Simulation summary

Q: What does HISS give for interstitial H near the interface of amorphous Al2O3 on bixbyite In2O3(001) (1.2 Å into the amorphous Al2O3 from interface 1, bonded to 1 O at charge +1, bonded to 2 In at charge -1) (remark: one site in one model; shallow levels aren't counted)?
A: The stable charge across the gap of bixbyite In2O3 is 1 e.